Compound	Space group	Functional	Remark	Energy of mixing from Ti3Nb3GeSi2 and Ti3Ta3GeSi2 in the P-62m structure [meV/atom]
GeNb2Si2TaTi3	Amm2	r2SCAN+SOC	doubtful: it includes the strain energy of another functional's geometry	0.254